First-principles data

1. SnHfSiGeO7 (space group P1): r²SCAN (remark: doubtful: the cell and its end members may not have kept one structure) energy of mixing from SnHfGe2O7 and SnHfSi2O7 in the C2 structure 2.286 meV/atom